formula	case	functional	remark	result
OH-terminated amorphous HfO2 (6.7 OH nm⁻²)	reaction O-H* + HfCp2Cl2 → O-Hf(C5H5)2Cl* + HCl (HfCp2Cl2 = dichlorobis(cyclopentadienyl)hafnium) at a full inhibitor layer of aniline (bound by aniline + OH* → C6H6N* + H2O; 4.2 per nm²), less one molecule per cell,, surface cell area 1.19 nm², p = 10 Pa	transition-state theory on optB88-vdW//r2SCAN+rVV10	not checked against measurements; a surface atom is drawn up, over an unknown barrier; from a constrained structure, not a true saddle; one patch of a glass that a learned potential made; with estimated vibrations	base-10 logarithm of the per-site net rate in s⁻¹ at 150 °C, assuming no competing reactions -12.1; base-10 logarithm of the per-site net rate in s⁻¹ at 250 °C, assuming no competing reactions -9.5; base-10 logarithm of the per-site net rate in s⁻¹ at 350 °C, assuming no competing reactions -7.8
OH-terminated amorphous Al2O3 (7.2 OH nm⁻²)	reaction O-[C3H9Si]* + MoCl5 → O-MoCl4* + [C3H9Si]Cl at a full inhibitor layer of (dimethylamino)trimethylsilane (bound by SiMe3(NMe2) + H* → SiC3H9* + C2H7N; 2.7 per nm²), surface cell area 1.11 nm², p = 10 Pa	transition-state theory on r2SCAN+rVV10	not checked against measurements; one patch of a glass that a learned potential made; the slab has a lower form; with estimated vibrations	base-10 logarithm of the per-site net rate in s⁻¹ at 250 °C, assuming no competing reactions -9.9; base-10 logarithm of the per-site net rate in s⁻¹ at 400 °C, assuming no competing reactions -8.1; base-10 logarithm of the per-site net rate in s⁻¹ at 550 °C, assuming no competing reactions -6.9
amorphous Si3N4 with 4.3 NH2 and 4.3 NH per nm²	reaction [C6H4N3]* + MoCl5 → Cl* + [C6H4N3]MoCl4 at a full inhibitor layer of benzotriazole (bound by benzotriazole + NH2* → C6H4N3* + NH3; 3.4 per nm²), 1.16 nm² cell, gas at 10 Pa	transition-state theory on r2SCAN+rVV10	not checked against measurements; from a constrained structure, not a true saddle; its edge-sharing tetrahedra may be unusually reactive; one patch of a glass that a learned potential made; the slab has a lower form; with estimated vibrations	base-10 logarithm of the per-site net rate in s⁻¹ at 250 °C, assuming no competing reactions -7.7; base-10 logarithm of the per-site net rate in s⁻¹ at 400 °C, assuming no competing reactions -6.5; base-10 logarithm of the per-site net rate in s⁻¹ at 550 °C, assuming no competing reactions -5.6
amorphous SiO2 with 4.1 OH per nm²	reaction O-H* + Ru(EtCp)2 → O-Ru(EtCp)* + EtCpH (Ru(EtCp)2 = bis(ethylcyclopentadienyl)ruthenium) at a full inhibitor layer of benzotriazole (bound by benzotriazole + OH* → C6H4N3* + H2O; 2.1 per nm²), 1.45 nm² cell, gas at 10 Pa	transition-state theory on rev-vdW-DF2//r2SCAN+rVV10	not checked against measurements; an unconfirmed saddle; one patch of a glass that a learned potential made; the separated products may be too high; the slab has a lower form; with estimated vibrations	base-10 logarithm of the per-site net rate in s⁻¹ at 150 °C, assuming no competing reactions -22.1; base-10 logarithm of the per-site net rate in s⁻¹ at 250 °C, assuming no competing reactions -18.5; base-10 logarithm of the per-site net rate in s⁻¹ at 350 °C, assuming no competing reactions -16.0
bare Ru(0001)	reaction HfCp(NMe2)3 → Hf(C5H5)(NMe2)2* + NMe2* (HfCp(NMe2)3 = (cyclopentadienyl)tris(dimethylamido)hafnium) at a full inhibitor layer of hexanethiol (bound by HexSH → C6H13S* + ½ H2; 5.7 per nm²), less one molecule per cell,, 1.57 nm² cell, gas at 10 Pa	transition-state theory on rev-vdW-DF2//r2SCAN+rVV10	not checked against measurements; a structure isn't fully relaxed; from a constrained structure, not a true saddle; the final products' energy is unknown; the inhibitors move aside, over an unknown barrier; with estimated vibrations	base-10 logarithm of the per-site net rate in s⁻¹ at 150 °C, assuming no competing reactions -67.2; base-10 logarithm of the per-site net rate in s⁻¹ at 250 °C, assuming no competing reactions -55.7; base-10 logarithm of the per-site net rate in s⁻¹ at 350 °C, assuming no competing reactions -47.8
TiN (100), bare	reaction C6H18NSi2* + H2 → SiMe3(NHSiMe3) + H* at a full inhibitor layer of hexamethyldisilazane (bound by SiMe3(NHSiMe3) → Si2C6H18N* + ½ H2; 1.7 per nm²), surface cell area 1.78 nm², p = 10 Pa	transition-state theory on optB88-vdW//r2SCAN+rVV10	r2SCAN+rVV10 missed its lab check on layers' densities and losses	base-10 logarithm of the per-site net rate in s⁻¹ at 150 °C, assuming no competing reactions -8.3; base-10 logarithm of the per-site net rate in s⁻¹ at 250 °C, assuming no competing reactions -4.4; base-10 logarithm of the per-site net rate in s⁻¹ at 350 °C, assuming no competing reactions -1.9; base-10 logarithm of the per-site net rate in s⁻¹ at 450 °C, assuming no competing reactions -0.5
amorphous MoO3, OH coverage 4.1 nm⁻² (native MoOx model)	reaction Ru(EtCp)2 → C14H17Ru* + H* (by C-H scission; Ru(EtCp)2 = bis(ethylcyclopentadienyl)ruthenium), surface cell area 1.46 nm², p = 10 Pa	transition-state theory on rev-vdW-DF2//r2SCAN+rVV10	this method missed its lab check on sticking probabilities; a by-product's leaving isn't counted; a lower path may exist; an electron probably moves on adsorption; its electronic state is in doubt; one patch of a glass that a learned potential made; the adsorbed molecule is an ion; the product can fall back, so it assumes a further step that takes 1 s; with estimated vibrations	base-10 logarithm of the per-site net rate in s⁻¹ at 150 °C, assuming no competing reactions -5.0; base-10 logarithm of the per-site net rate in s⁻¹ at 250 °C, assuming no competing reactions -5.3; base-10 logarithm of the per-site net rate in s⁻¹ at 350 °C, assuming no competing reactions -6.6; base-10 logarithm of the per-site net rate in s⁻¹ at 450 °C, assuming no competing reactions -7.6
bare Cu(111) surface	reaction [C2H3O2]* + Ta(NMe2)5 → NMe2* + [C2H3O2]Ta(NMe2)4* (Ta(NMe2)5 = pentakis(dimethylamido)tantalum) at a full inhibitor layer of acetic acid (bound by AcOH → C2H3O2* + ½ H2; 6.7 per nm²), less one molecule per cell,, surface cell area 1.48 nm², p = 10 Pa	transition-state theory on r2SCAN+rVV10	not checked against measurements; a product has no bond to the surface, and might desorb; a surface atom is drawn up, over an unknown barrier; from a constrained structure, not a true saddle; the constraint may raise the top; the product can fall back, so it assumes a further step that takes 1 s; with estimated vibrations	base-10 logarithm of the per-site net rate in s⁻¹ at 150 °C, assuming no competing reactions -13.2; base-10 logarithm of the per-site net rate in s⁻¹ at 250 °C, assuming no competing reactions -11.0; base-10 logarithm of the per-site net rate in s⁻¹ at 350 °C, assuming no competing reactions -10.5
clean Si0.5Ge0.5(100)-p(2×2) with buckled dimers	reaction BCl3 → BCl2* + Cl*, surface cell area 1.22 nm², p = 10 Pa	transition-state theory on optB88-vdW//r2SCAN+rVV10	r2SCAN+rVV10 missed its lab check on sticking probabilities; no saddle was found; one random arrangement of the alloy; the product can fall back, so it assumes a further step that takes 1 s	base-10 logarithm of the per-site net rate in s⁻¹ at 150 °C, assuming no competing reactions 4.4; base-10 logarithm of the per-site net rate in s⁻¹ at 250 °C, assuming no competing reactions 3.9; base-10 logarithm of the per-site net rate in s⁻¹ at 350 °C, assuming no competing reactions 1.6; base-10 logarithm of the per-site net rate in s⁻¹ at 450 °C, assuming no competing reactions -0.2
bare W(110)	reaction Hf(NMe2)4 → C8H23HfN4* + H* (by C-H scission; Hf(NMe2)4 = tetrakis(dimethylamido)hafnium) at a full inhibitor layer of butyl(dimethylamino)dimethylsilane (bound by SiMe2(nBu)(NMe2) → SiC8H20N* + ½ H2; 2.0 per nm²), less one molecule per cell,, 1.48 nm² cell, gas at 10 Pa	transition-state theory on rev-vdW-DF2//r2SCAN+rVV10	not checked against measurements; assumes that the H is carried off; other bonds change too; with estimated vibrations	base-10 logarithm of the per-site net rate in s⁻¹ at 150 °C, assuming no competing reactions -6.6; base-10 logarithm of the per-site net rate in s⁻¹ at 250 °C, assuming no competing reactions -6.7; base-10 logarithm of the per-site net rate in s⁻¹ at 350 °C, assuming no competing reactions -6.7
bare Mo(110) surface	reaction Mo(NtBu)2(NMe2)2 → Mo(NtBu)2(NMe2)* + NMe2* (Mo(NtBu)2(NMe2)2 = bis(tert-butylimido)bis(dimethylamido)molybdenum) at a full inhibitor layer of (dimethylamino)trimethylsilane (bound by SiMe3(NMe2) → SiC5H14N* + ½ H2; 2.0 per nm²), surface cell area 1.54 nm², p = 10 Pa	transition-state theory on rev-vdW-DF2//r2SCAN+rVV10	not checked against measurements; a product has no bond to the surface, and might desorb; the inhibitors move aside, over an unknown barrier; the product can fall back, so it assumes a further step that takes 1 s; with estimated vibrations	base-10 logarithm of the per-site net rate in s⁻¹ at 150 °C, assuming no competing reactions -21.6; base-10 logarithm of the per-site net rate in s⁻¹ at 250 °C, assuming no competing reactions -21.0; base-10 logarithm of the per-site net rate in s⁻¹ at 350 °C, assuming no competing reactions -20.7